monoclinic Y-Mn-In compound YMnIn in C2/m, no. 12
functional: DFT (r2SCAN)
enthalpy of formation: -0.05 eV per atom